{"compound": "aqueous [Ba(C5H7O2)(H2O)7]⁺ ion", "system": "distorted capped square antiprismatic, singlet, ligand bound by 2 carbonyl O; ligand, in any protonation state: acetylacetonate", "method": "ωB97M-V/SMD//B3LYP-D4 with no outer waters", "HOMO energy [eV]": -8.484, "LUMO energy (may be a diffuse state) [eV]": 0.296, "continuum solvation energy [kJ/mol]": -303.9, "dipole moment (about the center of mass) [D]": 11.70}
{"compound": "uncharged aqueous species [In(H2PO4)3(H2O)3]", "system": "octahedral, singlet, ligand bound by 3 phosphoryl O, protonated at phosphoryl O ×6; ligand, in any protonation state: phosphate", "method": "ωB97M-V/SMD//B3LYP-D4 with no outer waters", "HOMO energy [eV]": -10.804, "LUMO energy (may be a diffuse state) [eV]": 0.222, "continuum solvation energy [kJ/mol]": -239.1, "dipole moment [D]": 21.20}